Calculated properties

- HfC [Fm-3m], Au migration by the vacancy mechanism, on C's site, paired with a vacancy of C: r²SCAN (remark: not checked against measurements) solute-vacancy binding energy (positive if they attract) 0.15 eV